Computed values

When As9Se2S4 (space group P-1) is calculated with rev-vdW-DF2 (remark: doubtful: a label or description may not fit the structure that was computed), the As$_3$Se$_2$–As$_3$S$_2$ mixing energy (R$\bar{3}$m endmembers as reference) is 1.918 meV atom⁻¹.